Simulation summary

Q: What does r2SCAN+rVV10 give for the ligand transfer F* + AlCl(CH3)2 → Cl* + AlF(CH3)2, which hands Cl to a top La atom (originally bonded to 9 F; already with 1 Cl in place of as many F) on LaF3(0001) (1.33 nm² cell) (remark: other bonds change too; the ligand ends on another atom)?
A: The Cl-La separation in the product between the intended bonding partners is 4.96 angstrom.